Simulation summary

| Compound | Symmetry | System | Functional | Result |
|---|---|---|---|---|
| H4Li3Na | Pmmm | +0.75% biaxial strain parallel to (100) | PBE | first-shell Li bond distance (max.) 2.205 Å; ε⊥ (normal to the (100) plane) -0.136 % |
| MoNbP3Ta | R3 | -1.6% biaxial strain parallel to (10-10) | PBEsol | atomic volume 15 Å^3/atom |
| HfO6Sr2Ti | Pmm2 | -1.5% biaxial strain parallel to (010) | r²SCAN | lattice parameter a 3.966 Å; b lattice parameter 8.037 Å; c lattice constant 3.996 Å; theoretical density 6.487 g/cm3; average distance from each atom to its closest neighbor 2.104 Å; shortest Ti–neighbor distance in the first coordination shell 1.887 Å |
| NbO6Sr2Ti | P4/mmm | under 2 GPa | PET-MAD-S 1.6 (machine-learned potential) | atomic volume 12 Å^3/atom |